| compound | space group | case | theory | remark | result |
|---|---|---|---|---|---|
| BaSr3SeTe3 | Amm2 | +2% biaxial strain in the (010) plane | r2SCAN | doubtful | effective mass of electrons 0.39 m0 |
| BaCuP₂Sr | Cmc2₁, orthorhombic | +2% (001) biaxial strain | PET-OMAD-S (machine-learned potential) | - | atomic volume 26 A^3/atom |
| Cs2MoF6 | P-3m1 | - | r2SCAN | - | length of lattice vector a 6.270 Å; c 4.996 Å; mass density 4.645 g cm⁻³; mean nearest-neighbor separation 2.226 Å |
| Au₃In₂Pd₃ | Pmmm, orthorhombic | uniaxially strained by -1.5% along [001] | TASK | - | calculated band gap E_g 0.0 eV |
| O | Cmcm, orthorhombic | - | rev-vdW-DF2 | - | atomic volume 12 A^3/atom |
| As₃GeTi₂ | P4̄m2, tetragonal | constrained to the Hf₂GeAs₃ lattice | HSE06 | - | D(E) averaged from about 0.2 eV below to about 0.2 eV above E_F 0.308 states/eV per atom |
| ordered Sb₂S₀.₅Se₂.₅ | C2/m, monoclinic | - | PET-OMAD-S (machine-learned potential) | without LO-TO splitting | maximum zone-center phonon frequency (no LO-TO splitting) 206 cm⁻¹ |
| Ti5IrGa2 | I4/mmm | - | MACE-MPA-0 (machine-learned potential) | - | elastic constant C44 56.22 GPa; ν (Hill average) 0.352; v_L (polycrystal) 4.997 km s⁻¹; transverse wave speed c_T in a polycrystalline solid 2.390 km s⁻¹; θ_D from the mean sound velocity 318.4 K |
| C₁₂H₂₀CoN₂O₁₂ | C2/m, monoclinic | at 2 GPa | rVV10 | - | length of lattice vector a 11.40 Å; b 9.552 Å; c 7.320 Å; mass density 1.847 g cm⁻³; mean nearest-neighbor separation 1.127 Å; min. C–1NN distance 1.085 Å |
| FeIr4 | C2/m | -3% biaxial strain in the (001) plane | r2SCAN | - | net magnetization 0.0 μ_B/atom |
| NO₂TiY | I2₁2₁2₁, orthorhombic | - | AM05 | doubtful: it includes the strain energy of another functional's geometry | E_form -2.7 eV per atom |
| ordered Mg₀.₅Zn₀.₅S | P4̄m2, tetragonal | +1.5% (001) biaxial strain | WC | - | calculated smallest direct gap 2.407 eV |
| MgSnF6 | R-3 | at 10 GPa | CHGNet 0.3.0 (machine-learned potential) | - | atomic volume 11 A^3/atom |
| Zn2SSe | Cm | - | PBEsol | - | E_form -0.7 eV per atom |
| BaPb₃ | R3̄m, rhombohedral | uniaxially strained by +1.5% along [0001] | r2SCAN | - | D(E) averaged from about 0.4 eV below to about 0.4 eV above E_F 0.474 states/eV per atom; axial stress under uniaxial loading (tensile positive) 0.795 GPa |
| NiPt | Amm2, orthorhombic | uniaxially strained by -0.5% along [001] | r2SCAN | - | length of lattice vector a 4.335 Å; b 7.967 Å; c 4.616 Å; mass density 15.86 g cm⁻³; mean nearest-neighbor separation 2.585 Å; min. Pt–1NN distance 2.558 Å |